* 2nd intermediate of Si-O scission in SiO₂ wet etching (etchant NH₃, water solvent, cluster model Si(OSiH₃)₃-OH), 3 further explicit waters, etchant at 1 mol/L, associative path; at this point: adduct: B3LYP-D4/C-PCM length of the Si–O bond to the leaving group 1.745 Å, new-bond length d(Si–N) 1.971 Å, angle of the new bond relative to the bond to the leaving group 175 deg
* antipolar orthorhombic (Pbca) ZrO2 with Ge on 12.5% of the cation sites, with the dopants clustered on neighbouring sites, stress-free, Zr28Ge4O64 cell: r²SCAN+rVV10 (remark: not checked against measurements) min(apc, bpc, cpc) 4.986 Å, intermediate pseudo-cubic cell parameter 5.048 Å, longest pseudocubic lattice constant 5.253 Å
* porous organosilicate glass (SiCOH) with two methyl groups to three Si (modelled as Si27C18O45H54), one Ne atom: transition-state theory on r²SCAN+rVV10 (remark: not checked against measurements; the glass is a bond-switching model; may be far too high, as there is hardly a barrier; uncertain by an order of magnitude or more; a real film may be far more permeable; in some cells what the saddle joins is unconfirmed, or a lower path may be missing, or the top is approximate, as no saddle converged) log10 of the permeability coefficient in mol/(m·s·Pa) at infinite dilution and 25 °C, median over 5 simulation cells -11.6, log10 of the permeability coefficient in mol/(m·s·Pa) at infinite dilution and 200 °C, median over 5 simulation cells -11.7, log10 of the permeability coefficient in mol/(m·s·Pa) at infinite dilution and 400 °C, median over 5 simulation cells -11.8
* three-reactant thermal ALD of rhodium on the Rh(111) facet, with a [RhCl(PF₃)₂]2 dose, then a HI dose, then a H₂ dose, doses: 10 Pa for 2 s then 100 Pa for 10 s then 100 Pa for 10 s, with 5 s purges: a mean-field microkinetic model on optB88-vdW//rev-vdW-DF2 (worse than guessing on published processes) (remark: this model missed its lab check; self-limited growth) net per-cycle Rh growth at 100 °C 1.1 atoms/nm², net per-cycle Rh growth at 200 °C 4.4 atoms/nm², net per-cycle Rh growth at 300 °C 7.7 atoms/nm², net per-cycle Rh growth at 400 °C 8.5 atoms/nm²
* surface reaction HCO* → CO* + H* on the Si-terminated IrSi(011) surface (axes b < a < c): harmonic transition-state theory on RPBE//rev-vdW-DF2 base-10 logarithm of the forward reaction rate constant in s⁻¹ at 200 °C 5.3, base-10 logarithm of the forward reaction rate constant in s⁻¹ at 300 °C 6.8, base-10 logarithm of the forward reaction rate constant in s⁻¹ at 400 °C 7.9, 300 °C reverse rate constant per site at unit coverages, log10(k/s⁻¹) 3.6
* bare, unpassivated NiSi(010) (space group No. 62, Pnma setting, b shortest), Ga atom (bonded to 3 C, and to 2 Ni of the surface) of intact adsorbed GaEt3, coverage 0.89 per nm²: RPBE ΔSCF on r²SCAN+rVV10 geometries (remark: its lab check passed, but had no case like this; the thin slab distorts; the surface is metastable, as it has a lower form; partly dissociated, with a bond stretched by over 18%; its calibration, in a metal, may not carry over; at best metastable, as a reacted form is lower) Ga 2p3/2 BE (vs. EF, one-point calibration to experiment) 1116.16 eV
* Si(100)-2×1:H, with a single H on every dimer atom, reaction [C4H9O3P]H* + Hf(NMe2)4 → [C4H9O3P]Hf(NMe2)3* + HNMe2 (Hf(NMe2)4 = tetrakis(dimethylamido)hafnium) at a full inhibitor layer of butylphosphonic acid (bound by BuPO3H2 + H* → PC4H10O3* + H2; 5.1 per nm²), less one molecule per cell,, 1.18 nm² cell: HSE06-D3(BJ)//r²SCAN+rVV10 (remark: not checked against measurements) transition-state energy referenced to the reactants at infinite separation 0.82 eV, activation barrier relative to the adsorbed state 1.51 eV, ΔE_rxn (separated reactants → adsorbed products) 0.01 eV, reaction energy from the separated reactants to the separated products -0.54 eV
* CaHfO₃ perovskite, (110) film at +2% biaxial strain, space group Pnma, pseudocubic axes a ≤ b: PBEsol (remark: the same calculation in r2SCAN+rVV10 missed its lab check; r2SCAN+rVV10 missed a lab check of how strain shifts anatase's soft mode) soft-mode frequency (E ∥ a) 165 1/cm, soft TO mode frequency for E ∥ b 165 1/cm, frequency of the soft mode polarized along c 80 1/cm, fraction of the a-axis ionic permittivity due to the soft mode 0.11, Δε_soft/ε_ion along b 0.11, Δε_soft/ε_ion along c 0.43
* cubic TaC (tantalum carbide) (Fm3̄m), F interstitial (Fᵢ), most stable site, F takes a site of C and pushes that atom out, F next to 6 Ta and 4 C, host C displaced off the lattice sites, F taken from HF with release of H2: RPBE on rescaled r²SCAN geometries (remark: not checked against measurements) solution energy E_sol excluding zero-point energy 5.76 eV, energy of solution corrected for zero-point vibrations using r2SCAN frequencies 5.71 eV
* a Si vacancy near the interface of SiO2 on Si(001) (model 3), 4.8 Å into the Si from interface 2, at a site bonded to 4 Si, Fermi level at the VBM of Si, against Si: r²SCAN (remark: one site in one model; not converged with the cell's size; not checked against measurements) defect formation energy in charge state +2 3.58 eV
* H2S adsorbed on amorphous SiO2 with 4.1 F per nm², coverage 0.69 per nm², intact: r²SCAN+rVV10 (remark: not checked against measurements; one small patch, and a learned potential made the glass; the surface is metastable, as it has a lower form) adsorption energy (negative if bound) -0.29 eV
* orthorhombic HfO₂ (hafnium oxide) (Pca2₁), substitutional Au impurity at the Hf site (Au(Hf)): DD-RSH-CAM nearest-neighbor Au-O distance (charge state -2) 2.07 Å, off-center displacement of Au (charge state -2) 0.24 Å, nearest-neighbor Au-O distance (charge state -3) 2.09 Å, off-center displacement of Au (charge state -3) 0.96 Å
* lutetium and niobium co-doped tetragonal-phase Hf₀.₅Zr₀.₅O₂ (P42/nmc), at 12.5% and 12.5% of cation sites, respectively, stress-free, one quasi-random Hf12Zr12Lu4Nb4O64 cell: r²SCAN (remark: the same calculation in r2SCAN+rVV10 missed its lab check) ⟨ε^S⟩, static relative permittivity 40.8, lowest principal static κ at fixed strain 20.8, middle principal static relative permittivity at fixed strain 47.7, maximum principal value of the clamped static dielectric tensor (constant strain) 53.9
* reaction SiCH3* → CH3* + Si* on Co/Si-terminated CoSi(100) precovered with 7.7 O per nm², 1.17 nm² cell: harmonic transition-state theory on rev-vdW-DF2 (remark: this method missed its lab check on clean surfaces' barriers; the surface itself rearranges; the layer rearranges into a lower form than its reference; the layer has a lower arrangement that the search missed; counts from the reactant's rearranged layer) base-10 logarithm of the forward reaction rate constant in s⁻¹ at 200 °C -2.6, base-10 logarithm of the forward reaction rate constant in s⁻¹ at 300 °C 0.0, base-10 logarithm of the forward reaction rate constant in s⁻¹ at 400 °C 1.8, 300 °C reverse rate constant per site at unit coverages, log10(k/s⁻¹) 2.9
* the gas-phase reaction Ir(C2H4)2Cp → Ir(C2H4)Cp + C2H4: RPBE//PBE0-D3(BJ) (remark: not checked against measurements) ΔH_298K of reaction 148.3 kJ/mol
* an isolated pair of neutral C and Cd atoms, lowest electronic state found, spin-unrestricted: scalar-relativistic r²SCAN spin-squared expectation value ⟨S²⟩ at 1 Å 2.01, spin-squared expectation value ⟨S²⟩ at 1.1 Å 2.01, spin-squared expectation value ⟨S²⟩ at 1.2 Å 2.01, spin-squared expectation value ⟨S²⟩ at 1.3 Å 2.01, spin-squared expectation value ⟨S²⟩ at 1.4 Å 2.01, spin-squared expectation value ⟨S²⟩ at 1.5 Å 2.02